Ti₅VAu₂ in P-4m2, tetragonal, neutral point defect Au(V), 32-atom supercell, elemental reference states; vdW-DF3-opt1; defect formation energy -0.29 eV
HoFe₂B₂ in I4/mmm, tetragonal; GGA-PBEsol; volume 11.6 Å³/atom
HgZn4S2Te3 in R3m, neutral S vacancy (site 2 of 2), 40-atom cell; r²SCAN; mean outward shift of the defect site's first shell of neighbours -0.094 Å; largest shift of a host atom 0.864 Å
VGeO₄ in I4₁md, tetragonal, (110) surface, slab thickness = 4.4 Å; WC; work function 5.27 eV
ordered Ba₀.₂₅Sr₀.₇₅S in P4/mmm, tetragonal, (110) surface, slab thickness = 9.1 Å; PET-MAD-S 1.6+D3(BJ) (machine-learned potential); surface energy 0.52 J/m2
CrGa₂AlO₆ in R3, rhombohedral, point defect Sn(Cr), 1 out of 4; r²SCAN; net spin moment of the cell 9.926 μB; largest spin moment on one atom 2.795 μB
Y₂Pt₄InGa₃ in P-4m2, tetragonal; LDA; density of states within about 0.4 eV of the Fermi level 0.515 states/eV per atom
LuAu₄ in I4/m, tetragonal, (110) surface, slab thickness = 14.1 Å; r²SCAN; density of states within about 0.2 eV of the Fermi level 0.332 states/eV per atom
CaZrNbVO₈ in I-4m2, tetragonal; HSE; calculated band gap 4.53 eV
CaSn₂Bi₂ in Cmcm, orthorhombic, neutral point defect Biᵢ, 30 atoms per supercell; HSE12s; density of states within about 0.4 eV of the Fermi level 0.427 states/eV per atom
HfAuAg in P4/nmm, tetragonal, (100) surface, slab thickness = 5.1 Å; HISS+SOC; calculated band gap 0.00 eV
Zr₃Co₂PdAl₃ in P-62m, hexagonal, (10-10) surface, slab thickness = 12.0 Å; GGA-PBEsol; surface energy 2.32 J/m2